## C24H12B2N4O4 (P-1)
r2SCAN+rVV10 results
average electron effective mass: 2.90 m0

## SrTi(AsO4)2 (C2/m)
r²SCAN results
average electron effective mass: 1.70 m0

## C2H3InO5 (I-42d)
r2SCAN+rVV10 results
average electron effective mass: 3.60 m0

## NaLiPaBr6 (P-31c)
r2SCAN+rVV10 results
average electron effective mass: 42.00 m0

## Na2AgU2Se6 (C2/m)
r2SCAN+rVV10 results
average electron effective mass: 2.90 m0

## Tl2NpI4Br2 (C2/m)
r2SCAN+rVV10 results
average electron effective mass: 16.00 m0

## YTeI (Pmmn)
r2SCAN+rVV10 results
average electron effective mass: 0.77 m0

## Rb2PbP2S6 (R-3m)
r2SCAN+rVV10 results
average electron effective mass: 0.17 m0

## BaSn2S5 (Pccn)
r2SCAN+rVV10 results
average electron effective mass: 0.48 m0

## SrCaSe2 (R-3m)
r2SCAN+rVV10 results
average electron effective mass: 0.40 m0

## C15H16O4S (P-1)
r2SCAN+rVV10 results
average electron effective mass: 14.00 m0

## SrZrN2 (R-3m)
r²SCAN results
average electron effective mass: 0.30 m0